Simulation summary

compound	system	theory	remark	Bader charge on Hf in the ground state [e]	Bader charge of Hf with the core hole (hole charge included) [e]
hydroxylated monoclinic HfO2(-111), with 2.3 terminal OH and 2.3 bridging OH per nm²	surface Hf atom (bonded to 6 O, and to O of the adsorbate; 1.6 Å below the adsorbate-free surface's top heavy atom; one of 2 alike) beside the adsorbed product of the step O-H* + Si(OEt)4 → O-Si(OEt)3* + EtOH, coverage 0.76 per nm²	r²SCAN on r²SCAN+rVV10 geometries	the product may have lower forms	2.68	2.83